Simulation summary

rev-vdW-DF2 run on NH₃ adsorbed on the Ir(111) surface with 1.2 preadsorbed Cp ligands per nm², supercell area of 1.61 nm² finished: net atoms-in-molecules (AIM) charge of the adsorbate = 0.19 e, ΔΦ_ads = -0.46 eV, wavenumber of the stiffest harmonic adsorbate mode = 3425 1/cm